{"compound": "CoSi2 (cobalt disilicide)", "space_group": "Fm-3m", "system": "free-standing (100) slab, 0.44 nm thick,, conduction along [001] at 300 K, 3 layers of atoms, each face ending in silicon", "method": "PBEsol on rescaled r2SCAN geometries", "remark": "not checked against measurements", "G_ball/W (ΔEF = -0.2 eV) [G₀/nm]": 7.62, "G_ball/W (ΔEF = -0.1 eV) [G₀/nm]": 7.64, "G_ball/W (ΔEF = +0.1 eV) [G₀/nm]": 8.11, "G_ball/W (ΔEF = +0.2 eV) [G₀/nm]": 7.98}
{"compound": "alpha-quartz SiO2", "space_group": "P3221", "system": "C on Si's site next to interstitial Cu, in its lowest form at each charge", "method": "HSE06", "remark": "the supercell may bias an open shell's anisotropy; not checked against measurements", "Fermi level above EV at which the stable charge state changes between +1 and 0, for a hydrostatic volume change of -1.5% [eV]": 4.691, "Fermi level above EV at which the stable charge state changes between +1 and 0, for a hydrostatic volume change of +1.5% [eV]": 4.350, "ε(+1/0) − E_VBM at -2% biaxial (001) strain [eV]": 5.070, "Fermi level above EV at which the stable charge state changes between +1 and 0, for the lowest-energy defect orientation at -1% strain under uniaxial stress along [100] [eV]": 4.643, "Fermi level above EV at which the stable charge state changes between +1 and 0, for the lowest-energy defect orientation at +1% strain under uniaxial stress along [100] [eV]": 4.382}
{"compound": "a-Al2O3 with an OH site density of 7.2 sites/nm²", "system": "reaction Mo(CO)6 → Mo(CO)5* + CO at a full inhibitor layer of methanethiol (bound by MeSH + OH* → CH3S* + H2O; 4.5 per nm²), less one molecule per cell,, 1.11 nm² supercell, gas pressure 10 Pa", "method": "transition-state theory on r2SCAN+rVV10", "remark": "not checked against measurements; from a constrained structure, not a true saddle; one patch of a glass that a learned potential made; the slab has a lower form; with estimated vibrations", "log10 of the pre-exponential factor for the reaction from the adsorbed state in s⁻¹ at 250 °C": 12.2, "lg(k/s⁻¹) for the reaction starting from the adsorbed state, 250 °C": -10.5}
{"compound": "gas-phase ion-pair formation e⁻ + CH2tBu → tBu⁺ + CH2⁻ + e⁻", "system": "parent molecule: neopentyl radical", "method": "CCSD(T)//ωB97X-D3(BJ)", "remark": "not checked against measurements", "Eth (thermochemical, 0 K) [eV]": 10.23}
{"compound": "hydroxyl-covered monoclinic HfO2(-111) with OH densities of 2.3 nm⁻² (terminal) and 2.3 nm⁻² (bridging)", "system": "surface Hf atom (bonded to 6 O, and to I of the adsorbate; 1.5 Å below the adsorbate-free surface's top heavy atom) beside reacted HI (split into I (on Hf) and H (on O)), at a coverage of 0.76/nm²", "method": "HSE06 ΔSCF on r2SCAN+rVV10 geometries", "remark": "its lab check passed, but had no case like this; other products may be lower; less sure for a transition metal in a compound", "EB(Hf 4f7/2) − EB(substrate Hf 4f7/2) [eV]": 0.03}
{"compound": "HF on the silicon-terminated (021) surface of C49-phase TiSi2 (lattice parameters a < c < b)", "method": "optB88-vdW//rev-vdW-DF2", "remark": "the same calculation in rev-vdW-DF2 missed its lab check", "adsorption energy (negative values indicate binding) [eV]": -0.27}
{"compound": "4H-SiC", "space_group": "P63mc", "system": "Pt on Si's site, on the hexagonal site of Si, net spin 2 μB at charge 0 and 3 μB at charge -1", "method": "HSE06", "remark": "the spin is unsure", "mass-weighted displacement ΔQ between charge states 0 and -1 [amu^½ Å]": 0.73, "max. atomic displacement, 0/-1 [Å]": 0.07}
{"compound": "Ni(CO) adsorbed on Ni-terminated δ-Ni2Si(100) (axes b < a < c)", "method": "rev-vdW-DF2", "d_min(Ni–Si), adsorbate Ni to surface Si [Å]": 2.35, "shortest nickel-nickel bond from adsorbate to surface [Å]": 2.40, "Ni–C bond length in the adsorbate [Å]": 1.77, "C–O bond length in the adsorbate [Å]": 1.15}